Simulation summary

Within HSE, Nb at a substitutional site in diamond-cubic germanium (Fd3̄m, no. 227) (remark: an unsure finite-size correction; a charge may not be stable; unreliable, as a larger cell changes the relaxation energy greatly; this method missed its lab check on levels) is found to have an average phonon energy ⟨ħω⟩ for hole trapping at a defect of charge -1 of 19 meV.

Within HSE, Ni on the Ge site in zincblende Ge₀.₅Si₀.₅ (remark: unreliable, as a larger cell changes the relaxation energy greatly; this method missed its lab check on levels) is found to have a mean energy of the phonons coupled to electron capture by a center of charge 0 of 31 meV.